Calculated properties

formula & case & functional & remark & result \\
\hline
breaking of the Ga-O bond in a cluster model of Ga$_2$O$_3$, Ga(OH)F(H$_2$O)-OGa(OH)$_2$(H$_2$O), on reaction with HF$_2$⁻ in the aqueous phase & 3 additional explicit water molecules, 1 M etchant, pathway in which the metal first binds the incoming group & PBE0-D3(BJ)/SMD//B3LYP-D4 & this method missed its lab check; includes the metal's uptake of water; the metal may hold too few waters; forms with a further bridge, which can be much lower, were left out & reactant-complex free energy at 25 °C, referenced to the free reactants -9.1 kJ mol⁻¹; relative Gibbs energy of TS1 (Ga-F formation, 25 °C, separated reactants taken as zero) 17.7 kJ mol⁻¹ \\
aqueous reaction ZrF$_3$-NH$_2$ + F⁻ (Zr–N cleavage, cluster model of an oxidized Zr nitride surface) & 3 additional explicit water molecules, 1 M etchant, pathway in which the metal first binds the incoming group & DLPNO-CCSD(T)/CBS//B3LYP-D4 plus ωB97M-V/SMD solvation & this method missed its lab check; includes the metal's uptake of water; the metal may hold too few waters & reactant-complex free energy at 25 °C, referenced to the free reactants -130.5 kJ mol⁻¹; relative Gibbs energy of TS1 (Zr-F formation, 25 °C, separated reactants taken as zero) -103.7 kJ mol⁻¹; G(intermediate) − G(separated reactants) at 25 °C (bond intact, new non-aqua ligand on the metal) -177.4 kJ mol⁻¹; Gibbs energy at 25 °C of the second transition state, where the zirconium–nitrogen bond breaks, referenced to infinitely separated reactants -126.2 kJ mol⁻¹; ΔG of the product complex vs. separated reactants (25 °C) -163.3 kJ mol⁻¹ \\